Computed values

Compound  Space group  Theory  Result
Ti5Rh4Ir  P4/mmm  r²SCAN  interband contribution to ε2 at 0.5 eV 52; interband contribution to ε2 at 0.75 eV 34; interband contribution to ε2 at 1 eV 26; interband contribution to ε2 at 1.25 eV 29; interband contribution to ε2 at 1.5 eV 29; interband contribution to ε2 at 2 eV 22
MgTiRh₂  Fm3̄m, No. 225  r²SCAN  interband contribution to ε2 at 0.5 eV 92; interband contribution to ε2 at 0.75 eV 78; interband contribution to ε2 at 1 eV 52; interband contribution to ε2 at 1.25 eV 36; interband contribution to ε2 at 1.5 eV 25; interband contribution to ε2 at 2 eV 13
Sc₃ZnC₄  Immm, No. 71  r²SCAN  interband contribution to ε2 at 3 eV 8.3; interband contribution to ε2 at 5 eV 9.0
Ba₄Pd₂Bi₅  P2/m, No. 10  r²SCAN+rVV10  interband contribution to ε2 at 0.5 eV 45; interband contribution to ε2 at 0.75 eV 27; interband contribution to ε2 at 1 eV 23; interband contribution to ε2 at 1.25 eV 17; interband contribution to ε2 at 1.5 eV 14; interband contribution to ε2 at 2 eV 11